Computed values

crystal & space group & case & theory & remark & result \\
\hline
gaseous Hf(OEt)2 & - & name: diethoxohafnium & binary-encounter-Bethe (BEB) theory on G0W0 levels//ωB97X-D3(BJ) & not checked against measurements & total ionisation cross section σ_ion for 50 eV electrons 20.2 Å²; total ionisation cross section σ_ion for 70 eV electrons 21.1 Å²; total ionisation cross section σ_ion for 100 eV electrons 20.4 Å²; total ionisation cross section σ_ion for 200 eV electrons 16.2 Å²; total ionisation cross section σ_ion for 500 eV electrons 9.53 Å²; total ionisation cross section σ_ion for 1000 eV electrons 5.79 Å² \\
amorphous Ta2O5 with 4.7 OH per nm² & - & N atom (bonded to 2 C and Si, and to Ta of the surface) of intact adsorbed SiMe3(NMe2), coverage 0.79 per nm² & PBEsol ΔSCF on r²SCAN+rVV10 geometries & not checked against measurements; one small patch, and a learned potential made the glass; the surface is metastable, as it has a lower form; at best metastable, as a reacted form is lower & N 1s CLS (reference: N bonded to 2 C and 1 Si in gaseous TMSDMA) -0.37 eV \\
A-type La₂O₃ & - & nearest-neighbor V_O–F_O pair, charge -2, spin 3/2, on the O site with 6 La at a mean 2.73 Å and the O site with 4 La at a mean 2.39 Å, about Cs symmetry, nucleus: O with 4 La at 2.30 to 2.43 Å, 2.43 Å from the atom with the most spin, mean of 2 alike & PBEsol on HSE06 geometries & the ground state is unsure & Fermi contact hyperfine coupling a_iso of ¹⁷O -0.10 MHz; ¹⁷O dipolar hyperfine coupling T (A∥ = a_iso + 2T) 0.85 MHz; e²qQ/h for ¹⁷O -1.11 MHz; integrated spin magnetization in the atom's Voronoi volume 0.109 electrons \\
In₂O₃ with an amorphous structure & - & O atom (bonded to 4 In; 3.71 Å from the defect) at an O vacancy holding one H (charge -1; as H on metal; the missing O was bonded to 3 In; nearest metals In at 1.7 Å, In at 1.9 Å, In at 2.2 Å, In at 3.3 Å and In at 3.7 Å) & LAK on r²SCAN geometries & such values missed their lab check; a learned potential made the glass; the structure isn't a minimum in HSE06; it may ionize in a larger cell; metals trap two of the electrons, and in HSE06 such forms are almost never as stable as charge +1 & C_Q(¹⁷O) 2.40 MHz \\
a free-standing (111) film of 5 cation layers cut from polar orthorhombic (Pca21) HfO2 & - & polar axis c, 1×2 cell, with 3 × (OH⁻ added on the positive face and H⁺ added on the negative face) per 90 Å² cell & one-shot HSE06 on r²SCAN+rVV10 orbitals and geometries & not checked against measurements; sensitive to the arrangement of H; the k-mesh can miss a band edge & E_vac − E_CBM(bulk) at the positive polar face 1.29 eV \\
Si(100)(2×1) with H–Si–Si–H dimers after replacement of H by Br to a coverage of 1.7 × 10¹⁴ atoms/cm² & - & recoil ejection of SiBr from the surface, kick along the outward normal to the group SiBr as a whole, which has 3 Si-Si bonds to the surface and whose Si lies 2.08 Å below the highest atom, 1.18 nm² cell at 0 K, one trajectory after a recoil of 19.06 eV, the departing fragment being the kicked atoms with any ligands that hung on them, less any that have broken away & r²SCAN molecular dynamics & - & normal kinetic energy of the departing fragment at 9.02 fs 18.09 eV; normal kinetic energy of the departing fragment at 18.4 fs 15.97 eV; normal kinetic energy of the departing fragment at 28.02 fs 13.76 eV; normal kinetic energy of the departing fragment at 37.97 fs 12.39 eV; normal kinetic energy of the departing fragment at 50.03 fs 11.19 eV; normal kinetic energy of the departing fragment at 60.82 fs 10.35 eV \\
Al adatom on the Rh(211) surface with an initial Al areal density of 5.6 nm⁻² & - & surface cell area 1.78 nm² & RPBE//rev-vdW-DF2 & the same calculation in rev-vdW-DF2 missed its lab check on clean surfaces; the clean surface's cell may differ in width & shift in adsorption energy vs. the clean surface (positive if weaker) 0.63 eV \\
a-In–Ga–Zn–O with cation ratio In:Ga:Zn = 10:1:1 & - & O atom (bonded to 4 In; 2.63 Å from the defect) at two interstitial H from a split H2 (charge 0; as one H on metal and a hydroxyl; the metals nearest to either H are In at 1.9 Å, In at 2.0 Å, In at 2.5 Å, In at 2.6 Å and In at 2.7 Å) & r2SCAN & such values missed their lab check; a learned potential made the glass & C_Q(¹⁷O) 2.67 MHz; EFG asymmetry parameter η 0.53 \\
amorphous In-Zn mixed oxide with a molar In-to-Zn ratio of 5:1 & - & O atom (bonded to 4 In and 1 Zn at 2.11 to 2.47 Å), pristine, quenched model 3 & r²SCAN with semicore states & such values missed their lab check; a learned potential made the glass & C_Q(¹⁷O) -2.60 MHz \\
amorphous SiO2 with 1.4 free OH per nm² & - & etch step (*O)2SiF2 + Cl2(g) → (*O)SiClF2 + *OCl (Cl2 breaking the Si-O back bond; once the site has reacted with 1 HF), at the Si that starts bonded to F at 1.58, F at 1.58, O at 1.59 and O at 1.61 Å, whose 1.61 Å bond breaks, 1.45 nm² cell & r²SCAN+rVV10 & not checked against measurements; one patch of a glass that a learned potential made; one site of one small amorphous model; other bonds change too; the surface is metastable, as it has a lower form & product energy relative to the separated reactants 0.53 eV \\
ordered Hf₀.₅Zr₀.₅O₂ & Pc, monoclinic & point defect Sc_Hf, polar orthorhombic phase, Hf and Zr in alternate (001) planes, charge 0, spin 1/2, about C1 symmetry, nucleus: O with 2 Zr at 2.04 to 2.14 Å and 1 Hf at 2.15 Å, 2.77 Å from the atom with the most spin & HSE06 & a lower, rearranged state exists & Fermi contact hyperfine coupling a_iso of ¹⁷O -5.07 MHz; ¹⁷O dipolar hyperfine coupling T (A∥ = a_iso + 2T) -4.36 MHz; e²qQ/h for ¹⁷O 2.21 MHz; EFG asymmetry parameter η 0.75; integrated spin magnetization in the atom's Voronoi volume 0.023 electrons; l = 0 projected spin population in the atom's PAW sphere 0.001 electrons \\
amorphous Ga-Zn mixed oxide with a molar Ga-to-Zn ratio of 1:2 & - & Zn atom (with a share of the trapped electrons; neighbours O at 2.08 and 2.21 Å; H at 1.69 Å; nearest metal Ga at 2.52 Å; 1.36 Å from the defect) at an O vacancy holding one H (charge -1; as H on metal; the missing O was bonded to 1 Ga and 2 Zn; nearest metals Zn at 1.4 Å, Ga at 1.6 Å, Zn at 2.3 Å, Zn at 3.2 Å and Zn at 3.3 Å) & HSE06 ΔSCF on r²SCAN geometries & not checked against measurements; a learned potential made the glass; metals trap two of the electrons, and in HSE06 such forms are almost never as stable as charge +1; without the cell's charged background, about 0.2 eV higher per unit of positive charge & zinc 2p core-level binding energy minus its mean value in the film without defects 0.20 eV \\
chlorine transfer from adsorbed SiCl₃ to the Si-terminated HfSi(210) surface (b < c < a setting) to form adsorbed SiCl₂ & - & - & r²SCAN+rVV10//rev-vdW-DF2 & the same calculation in rev-vdW-DF2 missed its lab check & Ea from the adsorbed reactant 0.12 eV \\
ScAl & Pm-3m, cubic & Sb diffusion by exchange with a vacancy, substitutional on the Al site, paired with V_Al & optB86b-vdW on r²SCAN geometries & not checked against measurements & Eb(solute–vacancy), with Eb > 0 for attraction 0.35 eV \\
the reaction Al(CH3)2Cl* → Al(CH3)Cl* + CH3* on Al/Co-terminated CoAl(110) precovered with 17.6 Co per nm² & - & 0.91 nm² cell & RPBE//rev-vdW-DF2 & may include the slab's own magnetism; no saddle, as the path falls straight to the products; a reactant or product has no intact minimum; further bonds break past the saddle & top of the proposed energy profile, with the gas-phase reactant as the zero of energy -0.46 eV \\
β-Si3N4(0001) with 6.0 NH2 and 6.0 NH per nm² & - & reaction NH2* + H2O2 → OOH* + NH3 (surface group's replacement), 1.50 nm² cell & HSE06-D3(BJ)//r²SCAN+rVV10 with a ωB97M-V cluster correction & not checked against measurements & adsorption energy prior to reaction (negative values indicate binding) -0.61 eV; overall reaction energy ΔE (isolated reactants → isolated products) -0.34 eV; reaction energy ΔE from non-interacting reactants to adsorbed products, desorption not included -0.64 eV; energy change on desorption of the product molecule (adsorbed → gas) 0.30 eV \\